1. SnTi4S8 [R-3m]: r²SCAN cell volume per atom 21.3 Å3/atom
2. Be2ZnNa2O4 [C2/m]: r²SCAN energy separation between the two highest valence bands 1.29 eV
3. CuMn2V3P6O24 [P1]: HSE06 computed bandgap energy 2.38 eV
4. Nd3IrO7 [Pm]: r²SCAN average Bader charge of Nd 2.21 e, average Bader charge of Ir 2.03 e, average Bader charge of O -1.24 e
5. In4HgI2Br2 [C2/m]: r2SCAN+rVV10 EFG V_zz (I) -14.8 ×10²¹ V/m², EFG asymmetry parameter η at the I site 0.49, I quadrupolar coupling constant C_Q (absolute value) 247 MHz, highest zero-field quadrupole resonance frequency of the I nuclei 71.0 MHz, EFG V_zz (Br) 8.56 ×10²¹ V/m², EFG asymmetry parameter η at the Br site 0.23
6. Y2ErNa3S6 [C2/m]: r²SCAN cell volume per atom 22.5 Å3/atom
7. RuTi4Hf [C2/m]: r²SCAN second-order elastic constant C44 67.3 GPa, second-order elastic constant C55 69.8 GPa, second-order elastic constant C66 74.9 GPa, second-order elastic constant C15 3.9 GPa, second-order elastic constant C25 -3.0 GPa, second-order elastic constant C35 -6.2 GPa
8. Sn2AgCa [P4/mmm]: r²SCAN small-sphere absorption in water over the 400–700 nm range 14 μm²/μm³, small-sphere absorption in water over the 700–1350 nm range 3.7 μm²/μm³
9. LuPdGe [Imm2]: r²SCAN Lu-5d N(E_F) per eV per Lu atom 0.38, Lu-4f N(E_F) per eV per Lu atom 0.002, Pd-4d N(E_F) per eV per Pd atom 0.19, Ge-4s N(E_F) per eV per Ge atom 0.016, Ge-4p N(E_F) per eV per Ge atom 0.34
10. InNi3Te2 [I4/mmm]: r²SCAN per-atom electron population of the occupied Ni(3d) states 8.9, occupied Ni 3d band center relative to the Fermi level -2.10 eV, per-atom electron population of the occupied In(5s) states 1.5, occupied In 5s band center relative to the Fermi level -5.17 eV, per-atom electron population of the occupied In(5p) states 1.8, per-atom electron population of the occupied Te(5s) states 1.8
11. Sn4PdCa [Cmmm]: r²SCAN EFG V_zz (Ca) -0.36 ×10²¹ V/m², EFG asymmetry parameter η at the Ca site 0.63, Ca quadrupolar coupling constant C_Q (absolute value) 0.356 MHz, highest zero-field quadrupole resonance frequency of the Ca nuclei 0.073 MHz, EFG V_zz (Pd) 2.58 ×10²¹ V/m², EFG asymmetry parameter η at the Pd site 0.01
12. TiPtZn [Cmcm]: r²SCAN resistivity–mean free path product along the worst axis 22.2 ×10⁻¹⁶ Ω m²
13. C11H11N5O4 [P-1]: r2SCAN+rVV10 band gap pressure coefficient -132 meV/GPa, computed hydrostatic deformation potential of the gap (dE_g/dlnV) 1.73 eV, computed change in the smallest direct energy gap per unit volumetric strain 1.67 eV, bulk modulus B 13.2 GPa
14. HgBaK2As2 [Pmc21]: r2SCAN+rVV10 intensity reflection coefficient at 450 nm 33 %, intensity reflection coefficient at 550 nm 35 %, intensity reflection coefficient at 633 nm 38 %, intensity reflection coefficient at 650 nm 38 %
15. YRbTe2 [P63/mmc]: r2SCAN+rVV10 shifted to the HSE06 gap computed offset of the absorption onset above the band gap 0.90 eV, photon energy at which the direct absorption coefficient reaches 10 μm⁻¹ 3.04 eV, direct optical absorption coefficient α at λ = 589 nm 0.00 per μm, ideal solar cell efficiency for a 0.5 μm thick absorber with direct absorption only 3.5 %
16. Ga3Ru2NiZr3 [P-62m]: r²SCAN intensity reflection coefficient at 450 nm 53 %, intensity reflection coefficient at 550 nm 50 %, intensity reflection coefficient at 633 nm 54 %, intensity reflection coefficient at 650 nm 55 %
17. La[B(OH)4](SO4)·H2O [P-1]: r2SCAN+rVV10 per-atom electron population of the occupied La(5d) states 1.1, lanthanum 5d band centre (filled states only, valence band top at zero) -3.29 eV, per-atom electron population of the occupied La(4f) states 0.2, lanthanum 4f band centre (filled states only, valence band top at zero) -2.20 eV, per-atom electron population of the occupied H(1s) states 0.4, hydrogen 1s band centre (filled states only, valence band top at zero) -6.23 eV
18. Zr2NiS4 [Cm]: r²SCAN formation enthalpy -1.57 eV/atom
19. SnRb2AsH [P21/m], 119Sn Mössbauer effect: r2SCAN+rVV10 isomer shift at Sn nuclei (CaSnO3 or SnO2 standard) 2.18 mm/s, ΔE_Q(Sn) 1.51 mm/s, EFG V_zz (Sn) -18.1 ×10²¹ V/m², EFG asymmetry parameter η at the Sn site 0.16
20. Ba3PBr2 [Fddd]: r2SCAN+rVV10 Ba-5d N(E_F) per eV per Ba atom 0.66, P-3p N(E_F) per eV per P atom 0.043, Br-4p N(E_F) per eV per Br atom 0.025
21. Pt2Sr3O6 [C2/c]: r²SCAN second-order elastic constant C46 3.3 GPa
22. Cs4CaMn3Cl12 [Im-3m]: HSE06 computed bandgap energy 5.52 eV
23. VScRbBr6 [P-31c]: r2SCAN+U+rVV10 conduction-band density-of-states effective mass 10 m0, N_c at room temperature 8.4e+20 cm^-3, CB1–CB2 separation within the CBM spin channel 0.00 eV, energy separation to the opposite-spin conduction band minimum 0.03 eV, hole effective mass m_p* 50 m0, DOS effective mass m*_DOS (holes) 16 m0
24. AgZnPO4 [P21/c]: r²SCAN second-order elastic constant C46 1.5 GPa